DFT results

The initial uptake of bis(ethylcyclopentadienyl)ruthenium with no inhibitor on Cu2O(100) with 5.6 bridging OH per nm² (a model of copper's native oxide) versus methylated amorphous SiO2 (a model of SiOCH), with 2.8 Si-CH3 and 1.4 OH per nm² (precursor at 10 Pa) was studied in transition-state theory on r2SCAN+rVV10 (no better than guessing on published processes) (remark: this method missed its lab check on sticking probabilities; first steps on ideal surfaces, not a film's selectivity; one patch of a glass that a learned potential made; the slab may have a lower form; this approach missed its lab check on selectivity; uptake on SiOCH may be too high; uptake on oxidised Cu may be too high), where its log10 of the uptake rate on oxidised Cu over that on SiOCH at 250 °C equals 9.8 and its log10 of the uptake rate on oxidised Cu over that on SiOCH at 350 °C equals 7.6.